Computed values

[DD-r²SCAN] monoclinic HfO2, bromine on the oxygen site, on the O site with 3 Hf neighbours at a mean 2.08 Å, net spin 0 μB at charge +3 and 1 μB at charge +2 (remark: it has rearranged away from the named sites; a lower electronic state was found; one charge is never the lowest (negative U); such values missed their lab check): energy released on relaxing charge state +3 from the equilibrium geometry of charge state +2 to its own = 2.16 eV, electron–phonon coupling strength (Huang–Rhys factor) in charge state +3, from the geometry of charge state +2 = 77, effective mode energy in charge state +3, one-dimensional +3/+2 configuration coordinate = 25 meV, energy released on relaxing charge state +2 from the equilibrium geometry of charge state +3 to its own = 3.13 eV, electron–phonon coupling strength (Huang–Rhys factor) in charge state +2, from the geometry of charge state +3 = 140, effective mode energy in charge state +2, one-dimensional +3/+2 configuration coordinate = 21 meV
[r²SCAN ΔSCF on r²SCAN+rVV10 geometries] adsorbate-free Mo (110) facet, C atom (bonded to 3 C and Ru; one of 2 alike) of intact adsorbed Ru(EtCp)2, coverage 0.89 per nm² (remark: not checked against measurements; partly dissociated, with a bond stretched by over 18%): core-level C 1s binding-energy shift (relative to C bonded to 3 C and Ru in gaseous Ru(EtCp)2, after adding the adsorbate-free surface's work function) = -0.92 eV, initial-state part of the C 1s shift (relative to C bonded to 3 C and Ru in gaseous Ru(EtCp)2, after adding the adsorbate-free surface's work function) = 1.47 eV, final-state (screening) part of the C 1s shift (relative to C bonded to 3 C and Ru in gaseous Ru(EtCp)2, after adding the adsorbate-free surface's work function) = -2.39 eV
[collision-limit rate theory on r²SCAN-D4//ωB97X-D3(BJ) (ωB97X-V for some structures)] the gas-phase protolysis MoCl5 + HCOOH → Mo(HCOO)Cl4 + HCl (remark: the same calculation in ωB97M-V missed its lab check on rates; no saddle was found, and the real rate may be far lower): upper bound on log10 k_HPL at 100 °C (k in cm³/molecule/s) = -9.5, upper bound on log10 k_HPL at 200 °C (k in cm³/molecule/s) = -9.6, upper bound on log10 k_HPL at 300 °C (k in cm³/molecule/s) = -9.6, upper bound on log10 k_HPL at 400 °C (k in cm³/molecule/s) = -9.7
[r²SCAN-D4//PBE0-D3(BJ)] gas-phase reaction SiF2(CH3)2 → C2H6 + SiF2 (remark: not checked against measurements): Δ_rH(298 K) = 231.6 kJ/mol
[HSE06] monoclinic ZrO2 in P21/c, Te on O's site, on the O site with 3 Zr neighbours at a mean 2.09 Å, net spin 1 μB at charge +3 and 0 μB at charge +2, in a metastable form at charge +3 (remark: it has rearranged away from the named sites; one charge is never the lowest (negative U); the host also self-traps holes; such barriers missed their lab check, and real ones can be far lower): classical thermal barrier for hole capture from the 1D configuration-coordinate model, starting charge state +2 = 0.41 eV, Marcus activation energy for hole capture by the defect in charge state +2 = 0.29 eV
[ωB97M-V//ωB97X-D3(BJ)] ion-pair production in the gas phase (e + ScCl3(C2H4) → ScCl2(C2H4)⁺ + Cl⁻ + e) (remark: not checked against measurements): thermochemical threshold E_th(0 K) = 8.05 eV
[r²SCAN+rVV10 with HSE06 band edges] α-SnO in P4/nmm, interstitial Al (remark: a lower state may be missing; a further charge may be stable; this method missed its lab check): maximum stable charge state = 1 e, q_min (lowest stable charge state) = 0.00 e
[ωB97M-V//ωB97X-D3(BJ)] the reactant complex of the gas-phase reaction Ru(dmbd)(CO)2 + Si(NH2)4 → RuH(NHSi(NH2)3)(dmbd)(CO)2, singlet; second reactant: a molecular model of an amino group; surface modeled: silicon nitride; dmbd: 2,3-dimethylbutadiene (remark: not checked against measurements): enthalpy relative to the separated reactants at 298 K = -112.4 kJ/mol
[HSE06 on r²SCAN geometries] amorphous Ga-Zn oxide (Ga:Zn = 1:2), O atom (neighbours Ga at 1.85 Å (which has 4 O), Zn at 1.95 Å (4 O), Zn at 1.97 Å (4 O); 4.94 Å from the defect) at an O vacancy holding one H (charge 0; as H on metal; the missing O was bonded to 4 Zn; nearest metals Zn at 1.7 Å, Zn at 2.0 Å, Zn at 2.3 Å, Zn at 2.7 Å and Zn at 3.2 Å) (remark: not checked against measurements; a learned potential made the glass; it may ionize in a larger cell; this form is never the stable one in HSE06): ¹⁷O isotropic hyperfine coupling constant = -72.6 MHz, smallest-magnitude principal value of the ¹⁷O hyperfine tensor = -63.5 MHz, principal ¹⁷O hyperfine coupling constant of intermediate magnitude = -63.9 MHz, largest-magnitude principal component of the oxygen-17 hyperfine interaction = -90.4 MHz
[HSE06] the Σ21 (4-21)[11-2] symmetric tilt grain boundary in diamond-cubic Si (remark: not checked against measurements): GB energy = 0.754 J/m²
[rev-vdW-DF2] surface reaction Al(CH3CH(CH2)CH3)Br(ads) → Al(CH3CH(CH2)CH3)(ads) + Br(ads) on Al3Ti(110) with Al termination: length of the breaking Al-Br bond in the transition state = 3.27 angstrom, modulus of the imaginary harmonic frequency of the transition structure on a rigid slab = 33 cm-1, net charge on the adsorbate at the saddle point (Bader partitioning) = -0.76 e, ZPVE correction to the forward barrier height = 0.00 eV
[r²SCAN + Boltzmann transport] annealed N adlayer on CsCl-type IrAl(110), randomly deposited, areal density 7.9 atoms/nm², mean of 2 samples, 101 Å² surface cell (remark: this method missed its lab check on pure metals; a wider cell would probably scatter more): drift-momentum loss fraction 1 − p on electron scattering (specular = 0) = 0.521, current-direction-averaged slope of film resistivity versus inverse thickness per surface, thick-film limit = 22.64 μΩ cm nm, excess resistivity × film thickness per surface, thick-film limit, for current flow along [001] = 18.25 μΩ cm nm, excess resistivity × film thickness per surface, thick-film limit, for current flow along [1-10] = 26.85 μΩ cm nm
[ωB97M-V/SMD//B3LYP-D4] reaction in which Br2 in water oxidizes the gallium–antimony bond of the GaSb model cluster GaCl2(H2O)-SbH2, 3 further explicit waters, etchant at 1 mol/L, multistep oxidation (remark: this method missed its lab check; no saddle was found, so a constrained structure stands in for it; in ωB97M-V/SMD it lies below a neighboring minimum, so is no barrier from that side; includes the metal's uptake of water; the metal may hold too few waters): Gibbs energy of the first transition state relative to the separated reactants (Sb-Br forms and Br-Br breaks, 25 °C) = 7.8 kJ/mol
[RPBE at r²SCAN's lattice] alpha-quartz SiO2, boron on the silicon site neighboring sulfur on the oxygen site, charge 0, C1 symmetry, local vibrational mode: the 3rd highest of 4, in a phonon gap (remark: its lab check passed, but had no case like this): harmonic vibrational frequency = 906 cm-1
[r2SCAN] cubic SiC (3C, F-43m) with 3.7% of the silicon atoms replaced by aluminum (1.8×10²¹ cm⁻³), periodic array of neutral dopants, at the undoped r2SCAN lattice, no spin-orbit coupling (remark: not checked against measurements): p/N_A = 1
[B2GP-PLYP-D3(BJ)//ωB97X-D3(BJ)] dissociative ionization of gaseous HfCl2(NH2) to HfCl2⁺ + NH2 + 2e⁻ by electron impact (remark: not checked against measurements): thermochemical threshold E_th(0 K) = 12.03 eV
[rev-vdW-DF2//r²SCAN+rVV10] hydrogen-passivated Si0.5Ge0.5(100)-(2×1) surface with a single H on every dimer atom, reaction Ge-H* + Ge2H6 → Ge-GeH3* + GeH4, 1.22 nm² cell (remark: r2SCAN+rVV10 missed its lab check on barriers; one random arrangement of the alloy): activation barrier relative to the adsorbed state = 2.01 eV, energy of the transition state with respect to the separated reactants = 1.67 eV
[transition-state theory on optB88-vdW//r²SCAN+rVV10 (no better than guessing on published processes)] Cu(111) (bare) against a-Si3N4 terminated by NH2 at 4.3 per nm² and NH at 4.3 per nm², initial uptake of HfCl4 after the inhibitor pivalic acid (100 Pa; a layer with a one-molecule gap in each cell wherever it stays), precursor at 10 Pa (remark: r2SCAN+rVV10 missed its lab check on sticking probabilities; first steps on ideal surfaces, not a film's selectivity; one patch of a glass that a learned potential made; the limits are for a further step that takes 1 s or no time; the slab has a lower form; this approach missed its lab check on selectivity; uptake on Cu(111) is rough; uptake on Si3N4 is rough): lower bound on the base-10 logarithm of the uptake rate on Cu(111) relative to Si3N4 at 150 °C = 0.0, lower bound on the base-10 logarithm of the uptake rate on Cu(111) relative to Si3N4 at 350 °C = 7.3, upper limit of log10(R_Cu(111)/R_Si3N4) for uptake at 150 °C = 11.7, upper limit of log10(R_Cu(111)/R_Si3N4) for uptake at 350 °C = 9.7
[r²SCAN+rVV10] t-HfO2:La (P42/nmc) with 12.5% La on the cation sublattice and 3.12% charge-compensating V_O on the O sublattice, clamped to the polar phase's (001) plane at -2% biaxial strain, in its own lowest orientation, one quasi-random Hf28La4O62 cell (remark: not checked against measurements; the tetragonal cell is distorted, and is tetragonal only on average): ε_∞ (mean) = 4.69
[r2SCAN] amorphous mixed oxide of indium, gallium and zinc in the atomic proportions 1:3:2, Zn atom (bonded to 5 O; 3.24 Å from the defect) at an O vacancy (charge 0; the missing O was bonded to 1 In, 1 Ga and 1 Zn; nearest metals Zn at 1.5 Å, Ga at 1.6 Å, In at 2.5 Å, Ga at 3.1 Å and Ga at 3.1 Å) (remark: not checked against measurements; a learned potential made the glass; with the core hole its sign may differ): initial-state contribution to the Zn 1s binding energy shift from the average over Zn atoms in the defect-free film = -0.11 eV, Zn 1s binding energy shift without final-state effects, relative to the same atom in the absence of the defect = -0.05 eV
[a collision-limit estimate on ωB97M-V//PBE0-D3(BJ)] gas-phase reaction MgCl(SMe) → MgCl + SMe (remark: not checked against measurements): upper-bound log10 k(p→∞) at 200 °C, with k in s⁻¹ = -17.3, upper-bound log10 k(p→∞) at 300 °C, with k in s⁻¹ = -11.3, upper-bound log10 k(p→∞) at 400 °C, with k in s⁻¹ = -7.0
[PBE0-D3(BJ)//ωB97X-D3(BJ)] vapor-phase oxidative addition (OA) step CuCl + HCl → CuHCl2 (remark: the same calculation in ωB97M-V missed its lab check on transition metals' reaction enthalpies; a species has a lower, rearranged form; a species is a high-lying triplet, not what would really form): Δ_rH(298 K) = 158.1 kJ/mol
[transition-state theory on HSE06-D3(BJ)//r²SCAN+rVV10] amorphous Si3N4 film surface with NH2 and NH site densities of 4.3 and 4.3 nm⁻², respectively, reaction RuO4 → RuO4* (in which the surface's Si-N bond parts) at a full inhibitor layer of pivalic acid (bound by tBuCOOH + NH2* → C5H9O2* + NH3; 3.4 per nm²), 1.16 nm² cell, gas at 10 Pa (remark: not checked against measurements; a structure isn't fully relaxed; from a constrained structure, not a true saddle; its edge-sharing tetrahedra may be unusually reactive; its electronic state is in doubt; one patch of a glass that a learned potential made; other bonds change too; the final products' energy is unknown; the slab has a lower form; with estimated vibrations): log10 of the net rate per site in s⁻¹ at 150 °C, ignoring competing reactions = -29.5, log10 of the net rate per site in s⁻¹ at 250 °C, ignoring competing reactions = -23.7, log10 of the net rate per site in s⁻¹ at 350 °C, ignoring competing reactions = -19.7
[transition-state theory on rev-vdW-DF2//r²SCAN+rVV10] amorphous Ta2O5 surface with an OH density of 4.7 nm⁻², reaction O-H* + Si(nPr)(OMe)3 → O-Si(nPr)(OMe)2* + MeOH (Si(nPr)(OMe)3 = trimethoxy(propyl)silane), 1.27 nm² cell, gas at 10 Pa (remark: this method missed its lab check on sticking probabilities; one patch of a glass that a learned potential made; other bonds change too; the saddle may be that of another motion; the slab has a lower form): log10 of the back-reaction rate constant in s⁻¹ at 250 °C = -2.4